Calculated properties

Within r2SCAN+rVV10, Mo adatom on free-standing single-layer hexagonal BN with a four-atom vacancy (one N plus its three nearest neighbours) and 6 O-substituted rim atoms (as-landed position, N_sheet = 68 with PBC) is found to have a highest filled level relative to the vacuum (on the atom's side) of -3.62 eV and a lowest empty level relative to the vacuum (on the atom's side) of -1.38 eV. Within r2SCAN on r2SCAN+rVV10 geometries, the reaction Si-O + HF → Si-F + H-O of one molecule with one Si-O bond in SiOₓ (amorphous, x = 1.75, cell formula Si40O70) (site selected for a low-lying product state, Si–O distance 1.63 Å, first shell of 4 O for the attacked Si and 2 Si for the leaving O, Si–O–Si = 139°) (remark: the same calculation in r2SCAN+rVV10 missed its lab check on reaction energies; the glass is a bond-switching model) is found to have a reaction energy (from the free gas and the empty glass, negative if favourable) of -0.88 eV. aqueous [ZrF2(OH)3(H2O)]⁻ (octahedral, singlet) was studied in B3LYP-D4/C-PCM with no outer waters, where its highest harmonic wavenumber equals 3847 cm-1. the gas-phase reaction Ti(NHEt)(NMe2)3 → Ti(NMe2)3 + NHEt was studied in r2SCAN-D4//PBE0-D3(BJ) (remark: not checked against measurements), where its bond dissociation enthalpy at 298 K equals 346.1 kJ/mol. one In atom on free-standing graphene with a four-atom hole (one C and its three neighbours) whose 6 rim atoms each carry one H was studied in HSE06+rVV10 on r2SCAN+rVV10 geometries (remark: the same calculation in r2SCAN+rVV10 missed its lab check), where its binding energy (at its deepest site, against the free atom, positive if bound) equals 1.73 eV, its energy relative to the free atom (at the transition state for passing through) equals 0.75 eV, its energy relative to an adatom on the pristine sheet (at its deepest site) equals -0.79 eV and its energy relative to an adatom on the pristine sheet (at the transition state for passing through) equals 1.69 eV. Within HSE06 (partly with r2SCAN force constants) + T-matrix and Boltzmann transport, Zn substituting for Ga in ZB GaAs (defect charge -1, conc. 1E20 cm-3, temp. 300 K, relaxation-time approx., w/o free-carrier scattering) (remark: the same calculation in r2SCAN missed its lab check on dopants that give free carriers; the defect's scattering is probably a little low; the change in the bonds probably reaches beyond the atoms calculated) is found to have a phonon frequency (below which 50% of the heat is carried) of 1.7 THz and a phonon mean free path (below which 50% of the heat is carried) of 230 nm. the intermediate in the aqueous cleavage of the Si-C bond of Si(OH)3-CH=CH2 (a cluster model of a low-k film, as made or after a plasma) by acid hydrolysis with H3O⁺ (3 further explicit waters, etchant at 1 mol/L, direct path with no adduct; at this point: with the bond whole) was studied in ωB97M-V/SMD//B3LYP-D4, where its Si-C Wiberg bond order (bond to the leaving group) equals 0.17, its intrinsic atomic orbital charge on the central Si equals 1.94 e and its intrinsic atomic orbital charge on the leaving C equals -0.30 e. Within B2GP-PLYP-D3(BJ)//ωB97X-D3(BJ), the gas-phase dissociative ionization e⁻ + TeHPh → TeH + Ph⁺ + 2 e⁻ (remark: not checked against measurements) is found to have a thermochemical threshold energy at 0 K of 10.88 eV. Within scalar-relativistic ωB97M-V, an isolated pair of neutral Ar and Hf atoms (lowest electronic state found, head-on collision, by centre-of-mass energy) (remark: not checked against measurements) is found to have a distance of closest approach (at 300 eV) of 0.831 Å, a distance of closest approach (at 1000 eV) of 0.592 Å and a distance of closest approach (at 3000 eV) of 0.4206 Å. Within r2SCAN ΔSCF on r2SCAN+rVV10 geometries, a Mo atom (in C6H6Mo; bonded to 6 C, and to O and 3 Ru of the surface) of reacted Mo(C6H6)2 (split into C6H6Mo (on O and Ru) and C6H6 (with no bond to the surface)) on Ru(0001) slab with an ordered (2×2) overlayer of O adatoms in threefold hcp positions (¼ monolayer) (θ = 0.99 nm⁻²) (remark: its lab check passed, but had no case like this; its calibration, in a metal, may not carry over; other products may be lower; less sure for a transition metal in a compound) is found to have a core-level Mo 3d5/2 binding energy (from the Fermi level, calibrated to one measured line) of 228.01 eV. Within r2SCAN+rVV10, a free-standing (100) film of 8 cation layers cut from rock salt (Fm-3m) MgO (2×2 cell, with 5 H2O taken up on each face per 35 Å² cell) (remark: this method missed its lab check) is found to have a surface energy (mean of both faces, relative to the crystal and free H2O at 0 K) of -1.01 J/m2 and an energy change from the bare film (per H2O taken up, negative if favorable) of -1.005 eV. 3-hexyne adsorbed on TiN(111), with a full layer of O in the places of the next N (molecular adsorbate, areal density 0.68 nm⁻²) was studied in vdW-DF2 (remark: an idealized termination; a bond of the surface opens), where its shortest bond from adsorbate C to surface Ti equals 2.42 Å.